With DFT-HSE06, we obtain for YMnGeO5 [P-1] a calculated max. energy gap near EF of 3.260 eV, a calculated energy separation between the highest filled and lowest empty states of 3.260 eV and a largest on-site spin moment of 3.436 Bohr magnetons.